Simulation summary

## tetragonal CaAu$_2$GaGe (P4/nmm, #129)
DFT-HSE06 results
remark: doubtful: it includes the strain energy of another functional's geometry
formation energy: -0.50 eV atom⁻¹

## LiNbO3-type ZnTiO3 (R3c), Ir substituting for Zn, 1 in 8
MACE-MPA-0 (machine-learned potential) results
ΔE$_{sub}$: 3.30 eV

## Ru2As3P (Pm), Re substituting for Ru (next to 5 As and 1 P), 1 in 8
SevenNet-0 (machine-learned potential) results
ΔE$_{sub}$: 0.75 eV

## B8 MgTe, tantalum atom occupying a magnesium lattice site, 1 in every 36 substituted
r²SCAN+D3(BJ)-ATM results
ΔE$_{sub}$: 3.08 eV

## triclinic Zr$_3$TaSi$_4$C$_8$ (P1, #1)
optPBE-vdW results
remark: doubtful: it includes the strain energy of another functional's geometry
E$_{mix}$ (ref. TaSiC$_2$ and ZrSiC$_2$, both Cm): -8.857 meV/atom

## (11$\bar{2}$0)-oriented trigonal MgZn$_2$SSe$_2$ surface (P3m1, #156), 4.0 Å thick film
DFT-HSE06 results
EA: 3.01 eV

## tetragonal Sc$_4$TiN$_4$ (I4/m, #87), zirconium atom occupying a scandium lattice site, 1 in every 16 substituted
DFT-r2SCAN results
near-Fermi-level density of states (DOS, window half-width ≈ 0.4 eV): 0.436 states/eV per atom

## monoclinic Zn$_4$SnGeO$_8$ (C2/m, #12)
optB88-vdW results
computed largest energy gap near the Fermi level: 1.185 eV
computed highest occupied to lowest unoccupied eigenvalue gap: 1.185 eV

## Cu2NiAsS4 (I-42m), (100) surface, 13.0 Å film
DFT-r2SCAN results
near-Fermi-level density of states (DOS, window half-width ≈ 0.2 eV): 0.482 states/eV per atom

## AlCl3 (R-3), sheet, 3 layers
HSE06+D3 results
computed bandgap: 7.02 eV

## rhombohedral Ti$_2$NAs (R3m, #160), neutral arsenic vacancy, supercell size: 28 atoms
r²SCAN+SOC results
near-Fermi-level density of states (DOS, window half-width ≈ 0.4 eV): 0.418 states/eV per atom

## (110)-oriented tetragonal Ca$_4$YSe$_5$ surface (I4/m, #87), 13.0 Å thick film
DFT-r2SCAN results
work function Φ: 2.00 eV

## orthorhombic GeSe$_2$ (Fdd2, #43), rhenium atom occupying a germanium lattice site (site 1 of 2), 1 in every 12 substituted
DFT-r2SCAN results
net magnetic moment of the simulation cell (spin only): 1 Bohr magnetons
largest local magnetic moment (spin contribution): 0.608 Bohr magnetons

## rhombohedral Al$_4$Ti$_3$C$_6$ (R$\bar{3}$m, #166), neutral carbon vacancy (next to 3 Al and 3 Ti), supercell size: 52 atoms
DFT-PBEsol results
near-Fermi-level density of states (DOS, window half-width ≈ 0.4 eV): 0.193 states/eV per atom

## (100)-oriented tetragonal ScCo$_2$BSi surface (I4mm, #107), 3.6 Å thick film
GAM results
work function Φ: 3.89 eV

## orthorhombic ordered Cd$_{0.375}$Zn$_{0.625}$Te (Pmm2, #25), neutral zinc antisite on the tellurium site (site 2 of 6), 32-site supercell, all Δμ = 0 relative to the elemental phases
DFT-PBEsol results
remark: doubtful
formation enthalpy: 2.98 eV

## triclinic TlCuTiTe$_3$ (P$\bar{1}$, #2), neutral tellurium antisite on the titanium site, 36-site supercell, all Δμ = 0 relative to the elemental phases
DFT-PBEsol results
formation enthalpy: 2.92 eV

## monoclinic KMnCl$_3$ (P2$_1$/m, #11)
DFT-r2SCAN results
remark: not the ground state
average volume per atom: 30.8 Å^3/atom

## triclinic HgGa$_2$Se$_3$Te (P1, #1), neutral gallium vacancy (site 2 of 2), 35-site supercell, all Δμ = 0 relative to the elemental phases
DFT-r2SCAN results
formation enthalpy: 3.05 eV

## (0001)-oriented rhombohedral Ni$_2$Sn$_3$ surface (R$\bar{3}$c, #167), 10.9 Å thick film
DFT-PBEsol results
near-Fermi-level density of states (DOS, window half-width ≈ 0.2 eV): 0.634 states/eV per atom

## monoclinic Be$_2$ZnSe$_3$ (Cc, #9)
DFT-PBEsol results
average volume per atom: 18.6 Å^3/atom

## (101)-oriented tetragonal ordered Ba$_{2.5}$Ca$_{0.5}$Mg$_2$ surface (P4/mmm, #123), 12.7 Å thick film
DFT-PBEsol results
remark: doubtful
near-Fermi-level density of states (DOS, window half-width ≈ 0.2 eV): 1.239 states/eV per atom

## monoclinic Pb$_3$Sn$_2$HgTe$_6$ (Pm, #6), arsenic atom occupying a tellurium lattice site (next to 5 Pb and 1 Sn), 1 in every 12 substituted
DFT (LDA) results
remark: doubtful: the cells may differ in a second way, such as a distortion that only some of them made, so their differences needn't come from the stated change
near-Fermi-level density of states (DOS, window half-width ≈ 0.4 eV): 0.340 states/eV per atom

## tetragonal LiMnSb (P4/nmm, #129), tin atom occupying an antimony lattice site, 1 in every 8 substituted
DFT (LDA) results
remark: doubtful
net magnetic moment of the simulation cell (spin only): 0.000 Bohr magnetons
largest local magnetic moment (spin contribution): 3.896 Bohr magnetons

## Ba5Sr4 (I4/mmm), (100) surface, 14.3 Å film
vdW-DF-cx results
remark: doubtful: it includes the strain energy of another functional's geometry
surface formation energy: 0.70 J m-2

## rorisite (CaFCl) (P4/nmm), neutral Cl vacancy, 48-atom cell, from the pure elements
DFT-HSE06 results
formation enthalpy: 4.60 eV

## monoclinic Ir$_2$Cu$_3$Al$_5$ (C2/m, #12)
DFT-r2SCAN results
lattice parameter a: 11.89 Å
lattice parameter b: 4.105 Å
length of lattice vector c: 7.026 Å

## cubic Fr$_2$NaTlCl$_6$ (Fm$\bar{3}$m, #225), neutral sodium antisite on the thallium site, supercell size: 40 atoms
DFT-HSE06 results
remark: doubtful: the cell's symmetry or starting geometry may have kept it from a lower structure
computed highest occupied to lowest unoccupied eigenvalue gap: 0.000 eV
net magnetic moment of the simulation cell (spin only): 2 Bohr magnetons
largest local magnetic moment (spin contribution): 0.264 Bohr magnetons

## orthorhombic KMgTlSiTe$_4$ (I222, #23), gallium atom occupying a magnesium lattice site, 1 in every 4 substituted
DFT-r2SCAN results
ΔE$_{sub}$: 1.94 eV

## Cd2Zn3TeSSe3 (Pm)
N12 results
E$_{mix}$ (ref. Cd$_2$Zn$_3$S$_2$Se$_3$ and Cd$_2$Zn$_3$Te$_2$Se$_3$, both R3m): 3.409 meV/atom

## monoclinic Y$_2$C$_3$N$_6$ (C2/m, #12), chlorine atom occupying a nitrogen lattice site (site 3 of 3), 8.33% Cl substitution
DFT-HSE06 results
average distance from the dopant atom to the nearest neighboring atom: 2.817 Å
change in cell volume per atom: 20.31 %

## tetragonal Co$_2$CuNiP$_2$ (P$\bar{4}$m2, #115)
DFT-PBEsol results
average volume per atom: 10.8 Å^3/atom